DFT results

Compound	Symmetry	Theory	Lowest zone-centre optic mode frequency (negative when imaginary) [cm⁻¹]
SrCaPt2Ge6	Amm2	PET-OMat-S (machine-learned potential)	67.46
BiO6SbZn2	R-3	HISS	-61.06